DFT results

## single Ni adatom on 1 ML pseudomorphic Ni/Ru(0001)
transition-state theory on PBEsol results
remark: not checked against measurements; it's partly embedded in the top layer; the added element's arrangement is assumed
k_hop per path along the easiest direction (T = 25 °C): 9.4e+06 s⁻¹
k_hop per path along the easiest direction (T = 100 °C): 1.4e+08 s⁻¹
k_hop per path along the easiest direction (T = 250 °C): 2.9e+09 s⁻¹
k_hop per path along the easiest direction (T = 400 °C): 1.6e+10 s⁻¹

## Ru adatom on pseudomorphic 2 ML Co/Cu(111)
transition-state theory on r2SCAN+rVV10 with PBEsol's prefactor results
remark: not checked against measurements; the added element's arrangement is assumed; only a scale, as the barrier is under 3 kT
k_hop per path along the easiest direction (T = 25 °C): 3.6e+11 s⁻¹
k_hop per path along the easiest direction (T = 100 °C): 5.2e+11 s⁻¹
k_hop per path along the easiest direction (T = 250 °C): 8e+11 s⁻¹
k_hop per path along the easiest direction (T = 400 °C): 1e+12 s⁻¹

## a single Mo adatom on W(110) with Cu in a quarter of its top layer
transition-state theory on RPBE with r2SCAN+rVV10's prefactor results
remark: not checked against measurements; the added element's arrangement is assumed
k_hop per path along the easiest direction (T = 25 °C): 4.5e-07 s⁻¹
k_hop per path along the easiest direction (T = 100 °C): 0.0026 s⁻¹
k_hop per path along the easiest direction (T = 250 °C): 49 s⁻¹
k_hop per path along the easiest direction (T = 400 °C): 12000 s⁻¹